| compound | symmetry | case | theory | remark | result |
|---|---|---|---|---|---|
| WS2 | - | recoiling S atom, 2H polytype, bonded to 3 W, 150-atom cell at 0 K, at r2SCAN+rVV10's lattice, kicked about 3° off [000-1], 128° from pointing at a bonded neighbour, on a line that passes 0.2 Å from the W atom 4.7 Å ahead, one trajectory after a recoil of 9.09 eV | r2SCAN molecular dynamics | - | displacement of the primary knock-on atom from its lattice site at 42.52 fs 1.92 Å; displacement of the primary knock-on atom from its lattice site at 58.44 fs 2.05 Å; displacement of the primary knock-on atom from its lattice site at 90.29 fs 1.99 Å; displacement of the primary knock-on atom from its lattice site at 132.76 fs 1.87 Å; displacement of the primary knock-on atom from its lattice site at 196.1 fs 2.21 Å; displacement of the primary knock-on atom from its lattice site at 296.95 fs 2.15 Å |
| hydroxylated (0001) slab of wurtzite ZnO (bridging OH: 5.6 nm⁻²) | - | surface O atom (bonded to 2 Zn, and to Ga of the adsorbate; 0.2 Å above the adsorbate-free surface's top heavy atom) beside the adsorbed product of the step O-H* + GaCl3 → O-GaCl2* + HCl, coverage 0.92 × 10¹⁴ cm⁻² | HSE06 ΔSCF on r2SCAN+rVV10 geometries | its lab check passed, but had no case like this; the slab has an unscreened polarization field; the slab's own field lowers the top's lines by roughly 0.2 eV against the substrate's; the product may have lower forms | O 1s core ionization energy (relative to the vacuum level of the surface with no adsorbate, calibrated using one experimental peak) 532.72 eV; O 1s core-level shift with respect to the substrate line -0.40 eV |
| the reaction NiCl2* → NiCl* + Cl* on Al/Ni-terminated NiAl(110) precovered with 7.5 CH3 per nm² | - | 0.94 nm² cell | rev-vdW-DF2 | this method missed its lab check on clean surfaces' barriers; the layer rearranges into a higher form than its reference, and a lower one may exist; the layer has a lower arrangement that the search missed; the saddle has no imaginary mode on a rigid slab; the barrier may be too low, as DFT didn't follow the whole path | activation barrier relative to the adsorbed reactant 0.56 eV |
| Al2O3 | - | recoiling Al atom, corundum structure, PKA coordinated by 6 O, 190-atom supercell, T = 0 K, recoil direction about 3° from [000-1] and 61° from the direction to a bonded neighbor, impact parameter 0.2 Å with the Al atom 3.8 Å ahead | r2SCAN molecular dynamics | not checked against measurements | excess energy of the relaxed damaged cell over the undamaged cell following a recoil of 15.7 eV 2.31 eV; excess energy of the relaxed damaged cell over the undamaged cell following a recoil of 17.2 eV 2.31 eV; excess energy of the relaxed damaged cell over the undamaged cell following a recoil of 20.6 eV 2.31 eV; excess energy of the relaxed damaged cell over the undamaged cell following a recoil of 24.8 eV 2.31 eV; excess energy of the relaxed damaged cell over the undamaged cell following a recoil of 56.3 eV 2.31 eV; excess energy of the relaxed damaged cell over the undamaged cell following a recoil of 61.6 eV 7.57 eV |
| GeSe in non-crystalline form | - | reaction Ge-Ge + HCl → Ge-Cl + H-Ge of one molecule with one Ge-Ge bond, selected Ge–Ge bond, r = 2.6 Å, low TS energy, attacked Ge bound to 3 Se and 1 Ge, leaving Ge bound to 2 Se and 1 Ge at 92° and 93° to the bond | r2SCAN+rVV10 | barely checked against measurements; a learned potential made the glass; probably about 0.2 eV too low, to judge by coupled cluster on molecules; the highest of 2 saddles; the attacked bond doesn't fully break | ETS (vs. free gas + empty glass) 0.70 eV; activation barrier ΔE‡ referenced to the molecule's most stable precursor state at the bond 0.67 eV |
| amorphous gallium-zinc oxide (2:1 Ga:Zn) | - | H atom (neighbours Zn at 1.75 Å (which has 3 O), Ga at 1.76 Å (3 O); nearest O at 2.45 and 2.50 Å) at an O vacancy with one H 3.0 Å away (charge -1; as H on metal; the missing O was bonded to 2 Ga and 2 Zn; the metals nearest to the vacant site are Ga at 1.1 Å, Ga at 1.7 Å, Zn at 2.5 Å, Ga at 3.2 Å and Zn at 3.4 Å) | HSE06 on r2SCAN geometries | such values missed their lab check, which had only other elements; a learned potential made the glass; metals trap two of the electrons; includes a lasting rearrangement of the glass | NQCC C_Q for ²H 0.052 MHz; quadrupole asymmetry parameter η 0.57 |
| N vacancy with added 2 H near the interface of pseudomorphic Al0.25Ga0.75N on GaN(0001) | - | d = 1.6 Å into GaN, interface 1: Ga-polar GaN(0001)/Al0.25Ga0.75N | TASK | one site in one model; the same calculation in HSE06 missed its lab check | E(+1/-1) − EV, with EV of GaN 2.91 eV |
| aqueous cleavage of the Si-O bond of the silicon oxynitride cluster model Si(NH2)2(OH)-OSiH3 by two HF | - | microsolvated by 3 additional H2O, c(preassociated etchant) = 1 mol/L, associative path | ωB97M-V/SMD//B3LYP-D4 | this method missed its lab check | electronic energy of the pre-reaction complex with respect to the separated reactants -74.5 kJ/mol; relative electronic energy of TS1 (Si–F formation and H transfer, separated reactants set to zero) -61.0 kJ/mol; Eel(INT1, adduct) − Eel(separated reactants) -122.7 kJ/mol; TS2 electronic energy (2 × H transfer, vs. free reactants) -106.5 kJ/mol; electronic energy ΔE of intermediate 2 (adduct) referenced to the free reactants -158.0 kJ/mol; electronic energy of the third TS with respect to the isolated reactants, Si-O bond forming coupled with H transfer -117.4 kJ/mol |
| P_Si substituent at a Si dangling-bond site with three N back-bonds near the Si3N4/polar-Al0.25Ga0.75N interfaces | - | N-face (000-1) Al0.25Ga0.75N/a-Si3N4 interface 2, 1.0 Å into the Si3N4 | r²SCAN | one site in one model; a metastable level in HSE06; the same calculation in HSE06 missed its lab check | E(+1/0) − EV, with EV of Al0.25Ga0.75N 1.09 eV |
| Ti2AlC | P63/mmc | MAX-phase structure, in tension along [10-10], other stresses relaxed | GGA-PBEsol | not checked against measurements; in r2SCAN an instability sets in before the peak | engineering strain corresponding to the ideal tensile strength 20 % |
| 4H-SiC (P63mc) with Se on 2.78% of the Si sites (1.3×10²¹ cm⁻³) | - | periodic array of neutral dopants, site beside 4 C (quasi-cubic), at the undoped r2SCAN lattice, site symmetry 3m, no spin-orbit coupling | LAK on r2SCAN geometries | not checked against measurements; another form is close in energy, and other methods may prefer it; other states lie between the host-like edges | calculated change in the gap between the host-like VBM and CBM on doping -0.074 eV |
| Ge-substituted wurtzite ZnO (cation-site fraction 4.17%) with compensating cation vacancies (cation-site fraction 4.17%) | - | 0 GPa, one Zn44Ge2O48 quasirandom supercell, spatially uniform +P to −P switching through P6_3/mmc | GGA-PBEsol | not checked against measurements | ferroelectric switching barrier 91.0 meV per formula unit; reaction energy of polarization switching, E_final − E_initial, without dopant rearrangement 0.0 meV per formula unit; spontaneous polarisation along c, taken as half the switched charge 84.8 μC cm⁻² |
| amorphous mixed oxide of indium, gallium and zinc in the atomic proportions 10:1:1 | - | O atom (bonded to 2 In and 1 Ga; 2.40 Å from the defect) at an O vacancy holding one H (charge -1; as H on metal; the missing O was bonded to 3 In; nearest metals In at 1.8 Å, In at 2.2 Å, In at 2.2 Å, In at 2.9 Å and In at 3.6 Å) | r²SCAN | not checked against measurements; a learned potential made the glass; it may ionize in a larger cell; metals trap two of the electrons, and in HSE06 such forms are almost never as stable as charge +1; without the cell's charged background, about 0.2 eV higher per unit of positive charge; with the core hole its sign may differ | ΔEB(O 1s, initial state) with respect to the pristine-film O average 0.27 eV; initial-state O 1s core-level shift (CLS) from the same atom's binding energy in the pristine structure 0.10 eV |
| amorphous In-Zn oxide (In:Zn = 1:1) | - | O atom (bonded to 2 In and 1 Zn; 2.68 Å from the defect) at an O vacancy holding two H (charge +2; as one H on metal and a hydroxyl; the missing O was bonded to 2 In and 2 Zn; nearest metals Zn at 1.9 Å, In at 2.1 Å, Zn at 2.6 Å, In at 3.0 Å and In at 3.6 Å) | r²SCAN | not checked against measurements; a learned potential made the glass; without the cell's charged background, about 0.2 eV higher per unit of positive charge; with the core hole its sign may differ | ΔEB(O 1s, initial state) with respect to the pristine-film O average -0.02 eV; initial-state O 1s core-level shift (CLS) from the same atom's binding energy in the pristine structure -0.01 eV |
| β-Si3N4 | P63/m | Ge on Si's site next to Ge on Si's site, net spin 1 μB at charge -1 and 0 μB at charge -2, in a metastable form at charge -1 | HISS | it has rearranged away from the named sites; one charge is never the lowest (negative U); from an extrapolated curve; such barriers missed their lab check, and real ones can be far lower | classical hole capture barrier at charge -2 from the configuration coordinate diagram 1.82 eV |
| amorphous mixed oxide of indium, gallium and zinc in the atomic proportions 2:3:1 | - | Ga atom (bonded to 4 O; 2.83 Å from the defect) at interstitial H (charge -1; as H on metal; nearest metals In at 1.8 Å, In at 2.1 Å, Ga at 2.7 Å, Ga at 2.8 Å and In at 3.2 Å) | LAK on r2SCAN geometries | such values missed their lab check; a learned potential made the glass; the structure isn't a minimum in HSE06; usually not the lowest form at this charge; includes a lasting rearrangement of the glass | NQCC C_Q for Ga-71 -22.3 MHz |